| Compound | Space group | Case | Method | Remark | Result |
|---|---|---|---|---|---|
| splitting of chemisorbed CH₃CHCH₃ into adsorbed CH₃CCH₃ and a hydrogen adatom on Si-terminated NiSi₂(111) | - | - | rev-vdW-DF2 | not checked against measurements | reaction energy for separately adsorbed reactants and products 1.10 eV |
| amorphous HfO2 with 6.7 OH per nm² | - | surface O atom (bonded to 3 Hf, and to Hf of the adsorbate; 3.6 Å below the adsorbate-free surface's top heavy atom; one of 2 alike) beside intact adsorbed Hf(OMe)4, coverage 0.84 per nm² | r2SCAN+rVV10 | one small patch, and a learned potential made the glass | smallest bonded O–Hf distance 2.07 angstrom; O-Hf bond length (max) 2.46 angstrom; oxygen–hafnium bond distance to the adsorbate 2.18 angstrom |
| one Au atom on free-standing pristine monolayer 1H-WSe2, at 6% biaxial tension | - | - | HSE06+rVV10 on r2SCAN+rVV10 geometries | the same calculation in r2SCAN+rVV10 missed its lab check | −ΔE_ads at the most stable site, relative to the free atom 0.85 eV; transition-state energy relative to the isolated atom, for passage through the sheet 0.24 eV |
| amorphous InGaZnO4 | - | O atom (neighbours Ga at 1.82 Å (which has 4 O), Zn at 1.97 Å (3 O), In at 2.09 Å (5 O); 2.41 Å from the defect) at an O vacancy (charge 0; the missing O was bonded to 1 In, 1 Ga and 1 Zn; nearest metals Zn at 1.7 Å, Ga at 1.7 Å, In at 2.5 Å, Ga at 2.6 Å and In at 2.9 Å), 1 eV broadening, energy scale calibrated to ZnO's measured peak | r2SCAN with half a core hole | not checked against measurements; a learned potential made the glass; includes a lasting rearrangement of the glass | O K-edge σ_abs at peak 1 of 2 1.43 Mb; O K-edge XANES peak height (absolute cross section, 2nd of 2 peaks) 0.49 Mb |
| Re-doped Σ11 (113)[1-10] symmetric tilt grain boundary in bcc Mo | - | on a Mo site at a distance of 2.3 Å from the grain boundary plane, 1 solute atom per 0.99 nm² of boundary | DFT-r2SCAN | this method missed its lab check | impurity segregation energy with respect to the substitutional position in bulk Mo (negative = attractive) -0.18 eV |
| AsGa | F-43m | Fe on Ga's site at the Ga core of the 30° Shockley partial, Burgers vector 1/6⟨112⟩, line along ⟨110⟩, glide plane (111), core structure: glide set, with its core atoms paired along the line, one defect per 16.0 Å of line | HSE06 on r2SCAN geometries | not checked against measurements; includes the potential of a charged line, which depends on the cell | +1/-1 charge-state transition energy at the dislocation core, referenced to the bulk valence band edge 0.69 eV |
| O₂Zr | P4₂/nmc | Be_Zr, μ_i = μ_i(pure element) for every species | r2SCAN with HSE06 band edges | not checked against measurements | formation energy with the Fermi level at midgap 5.87 eV; equilibrium charge state for a mid-gap Fermi level -2 e |
| an O vacancy with added 2 H near the interface of amorphous HfO2 on amorphous SiO2 | - | 0.3 Å into the amorphous HfO2 from interface 1 | DFT-HSE06 | one site in one model; this method missed its lab check | 177Hf isotropic hyperfine interaction at the main spin-bearing atom, charge state -1 66.3 MHz |
| Mo_5 cluster supported on a WSe₂ monolayer | - | lowest-energy geometry found, no chemical reaction with the support | rev-vdW-DF2 | the same calculation in r2SCAN+rVV10 missed its lab check | E_b = [n E_adatom/slab − E_cluster/slab − (n − 1) E_slab]/n 2.99 eV; formation energy per metal atom (reference: bulk metal) 2.92 eV; per-atom atomisation energy of the adsorbed cluster into gas-phase atoms, leaving the clean slab 3.84 eV |
| α-cristobalite SiO2(101) with 4.9 single silanols per nm² | - | band of the O-H stretch of hydrogen-bonded OH bonded to Si (the higher in wavenumber of 2 such; one mode per cell) at the reacting site after the step O-H* + SiPh(OMe)3 → O-SiPh(OMe)2* + MeOH, 1.6 nm² cell | DFT-PBEsol | the product may have lower forms | mean length of the bonds involved in the stretch 0.990 angstrom |
| amorphous In-Ga-Zn oxide (In:Ga:Zn = 4:2:3) | - | O atom (bonded to 1 In and 2 Ga at 1.82 to 2.09 Å), defect-free, quenched sample 5 | DFT-r2SCAN | such values missed their lab check; a learned potential made the glass | oxygen-17 quadrupolar coupling C_Q 5.74 MHz; electric field gradient asymmetry parameter 0.30 |
| reaction Ir(EtCp)(cod)* → Ir(cyclo[C(CHCH3)CHCHCHCH])(cod)* + H* on Ir(111) | - | cod: 1,5-cyclooctadiene | harmonic transition-state theory on optB88-vdW//rev-vdW-DF2 | the same calculation in rev-vdW-DF2 missed its lab check on barriers | log₁₀ of the forward rate constant k_f (s⁻¹) at 200 °C 7.4; log₁₀ of the forward rate constant k_f (s⁻¹) at 300 °C 8.3; log₁₀ of the forward rate constant k_f (s⁻¹) at 400 °C 9.0; log10 of the reverse rate constant in s⁻¹ at 300 °C, per site at unit coverages -14.8; log10 of the reactive sticking coefficient at 300 °C 0.0 |
| the gas-phase silylation WOCl4 + SiH4 → WO(SiH3)Cl3 + HCl | - | - | transition-state theory with Eckart tunneling on r2SCAN-D4//ωB97X-D3(BJ) (ωB97X-V for some structures) | not checked against measurements | log10 rate constant (cm3 molecule-1 s-1, 100 °C, high-P limit) -30.1; log10 rate constant (cm3 molecule-1 s-1, 200 °C, high-P limit) -26.4; log10 rate constant (cm3 molecule-1 s-1, 300 °C, high-P limit) -24.0; log10 rate constant (cm3 molecule-1 s-1, 400 °C, high-P limit) -22.2 |
| C15 Cr₂Ti | - | geometry optimized at the r²SCAN level | HSE06 + Boltzmann transport with a constant relaxation time | the same calculation in r2SCAN missed its lab check on Hall coefficients for a constant mean free path; the mean Hall coefficient's sign depends on the scattering that is assumed | ordinary low-field Hall coefficient R_H at 295 K (negative for electrons) 0.175 ×10⁻¹⁰ m³/C |
| AlRu | Pm-3m | cobalt diffusion via vacancies, Ru-site substitutional–vacancy pair, vacancy also on the Ru site | PBEsol on r2SCAN geometries | not checked against measurements; an upper bound; activation energies built on it missed their lab check | 3D migration barrier 2.35 eV; highest saddle-point energy for solute jumps, relative to the most stable solute–vacancy pair 2.35 eV |
| bare MnO(100) | - | 1.35 nm² cell | r2SCAN+rVV10 | - | valence band edge of the slab, referenced to the vacuum level -3.93 eV; E_LUMO − E_vac of the slab -2.21 eV |
| a-Al₂O₃ slab with 7.2 surface OH per nm² | - | reaction O-H* + SiCl4 → O-SiCl3* + HCl, supercell area of 1.11 nm² | r2SCAN+rVV10 | one patch of a glass that a learned potential made; other bonds change too; the slab has a lower form | d_TS(H–Cl) of the bond formed in the reaction 1.97 angstrom; d_TS(Si–O) of the bond formed in the reaction 1.69 angstrom; d_TS(O–H) of the bond cleaved in the reaction 1.01 angstrom; d_TS(Si–Cl) of the bond cleaved in the reaction 2.64 angstrom; lower bound on the magnitude of the imaginary vibrational frequency at the transition state 143 cm^-1; zero-point vibrational energy (ZPVE) correction to the transition-state energy vs separated reactants 0.05 eV |
| Cu | Fm-3m | Co on Cu's site at the 1/2⟨110⟩ 60° dislocation, b = 1/2⟨110⟩, line direction ⟨110⟩, slip plane (111), defect spacing of 7.6 Å along the line | RPBE on PBEsol geometries | the same calculation in r2SCAN missed its lab check; only the best place tried, as it's hardly bound or is repelled | binding energy to the dislocation (positive = attractive) 0.03 eV |
| amorphous In-Zn oxide (In:Zn = 1:1) | - | In atom (bonded to 6 O at 2.10 to 2.49 Å), defect-free, quenched sample 3 | HSE06 on r2SCAN geometries | such values missed their lab check, which had only other elements; a learned potential made the glass | indium-115 quadrupolar coupling C_Q -236 MHz |
| •Ge≡O3 defect near the GeO₂/Ge(001) interface | - | z = 3.6 Å into amorphous GeO₂, with z = 0 at interface 2 | DFT-HSE06 | one site in one model; not converged with the cell's size; this method missed its lab check | +1/0 trap level above the germanium valence band edge 0.04 eV; energy from the +1/0 defect level up to the conduction band minimum of germanium 0.63 eV; E_t − E_v (+1/0), a-GeO₂ 3.31 eV; trap depth below the conduction band of amorphous GeO₂, +1/0 transition 1.87 eV |
| gas-phase dissociation MeNO2⁻ → CH2NO2 + H⁻ | - | parent molecule: nitromethane | ωB97M-V//ωB97X-D3(BJ) | not checked against measurements | energy of dissociation at 0 K 3.77 eV |
| CH₃CH(OH)CH₂NCH₂ on Ni-terminated delta-Ni₂Si(100) (axes b < a < c) | - | - | r2SCAN+rVV10//rev-vdW-DF2 | the same calculation in rev-vdW-DF2 missed its lab check | E_ads (negative if bound) -2.18 eV; formation energy w.r.t. CH₄(g) + NH₃(g) + H₂O(g) + H₂(g) 3.43 eV |
| gaseous Ta(NtBu)(NEt2)2 | - | name: (tert-butylimido)bis(diethylamido)tantalum | ωB97M-V without VV10//ωB97X-D3(BJ) | not checked against measurements | mean static electronic polarisability 33.6 Å3 |
| N_O in amorphous In-Ga-Zn-O (In:Ga:Zn = 2:1:2) | - | O site with bond lengths of 1.93, 1.93 Å (O–Zn) and 2.16, 2.22 Å (O–In) before defect formation, ε_F at the CBM, μ = ½E(N₂) and ½E(O₂) | DD-PBE0 | a learned potential made the glass; not checked against measurements, and a related check on crystals missed; a single hole may be bound too weakly; one site in one model | defect formation energy, q = 0 5.01 eV |